Q: What does HSE06 give for Ni4O(PO4)2 in P21/c?
A: The calculated direct gap Eg^dir is 4.37 eV.

Q: What does r²SCAN+rVV10 give for C28H40NiO2P2 in #2?
A: The calculated direct gap Eg^dir is 2.33 eV.

Q: What does r²SCAN+U give for Cl1 Mn3 Na2 O14 P4 Rb1 in #15?
A: The calculated direct gap Eg^dir is 4.21 eV.

Q: What does HSE06 give for Po3 Rb3 Se1 Ta1 in #160?
A: The calculated direct gap Eg^dir is 1.80 eV, the calculated band gap with SOC is 1.39 eV and the calculated lowest direct bandgap including spin-orbit interaction is 1.39 eV.

Task: estimate the HSE06 result for F4 O1 Zn3 in #9.
Answer: calculated direct gap Eg^dir 3.92 eV and calculated band gap with SOC 3.88 eV

Q: What does HSE06 give for TlLuS2 in P63/mmc?
A: The calculated direct gap Eg^dir is 3.03 eV, the calculated band gap with SOC is 1.50 eV and the calculated lowest direct bandgap including spin-orbit interaction is 2.88 eV.

Q: What does r²SCAN+U give for TlSn2MoF8 in P-1?
A: The calculated direct gap Eg^dir is 2.79 eV and the calculated band gap with SOC is 2.53 eV.

Task: estimate the HSE06 result for Cu3 La4 Mo1 O12 in #11.
Answer: calculated direct gap Eg^dir 3.00 eV

Q: What does HSE06 give for Br1 F4 Li1 in #15?
A: The calculated direct gap Eg^dir is 4.89 eV and the calculated band gap with SOC is 4.87 eV.

Q: What does HSE06 give for K3Cd2Cl2F5 in I4/mmm?
A: The calculated direct gap Eg^dir is 5.42 eV and the calculated band gap with SOC is 5.28 eV.

Task: estimate the GW (G0W0@r²SCAN) result for Nd2TeS2 in P-3m1 (remark: 4f levels left out).
Answer: calculated direct gap Eg^dir 3.34 eV, QP weight at the VBM 0.78, Z_CBM 0.80, calculated band gap with SOC 2.82 eV and calculated lowest direct bandgap including spin-orbit interaction 3.23 eV

Q: What does HSE06 give for Cl4 Fe1 Tl2 in #4?
A: The calculated direct gap Eg^dir is 3.48 eV and the calculated band gap with SOC is 3.33 eV.

Q: What does r2SCAN give for Li1 O4 Rh1 Ti1 in #74?
A: The calculated direct gap Eg^dir is 1.38 eV.

Task: estimate the HSE06 result for Cr1 O6 Sr2 U1 in #14.
Answer: calculated direct gap Eg^dir 3.85 eV

Task: estimate the HSE06 result for Cd1 Cs2 O4 Sn1 in #82.
Answer: calculated direct gap Eg^dir 3.38 eV, calculated band gap with SOC 3.38 eV and calculated lowest direct bandgap including spin-orbit interaction 3.38 eV

Q: What does HSE06 give for Cu4 O10 Se3 in #2?
A: The calculated direct gap Eg^dir is 3.28 eV.